Calculated properties

At the r²SCAN+rVV10 with HSE06 band edges level, rhombohedral LaCuO₂(011̄2)/tetragonal AlInAs₂(001) [zincblende (100)] shows a ΔE_v (LaCuO₂ relative to AlInAs₂) of -1.83 eV and a ΔE_c (LaCuO₂ relative to AlInAs₂) of 0.59 eV.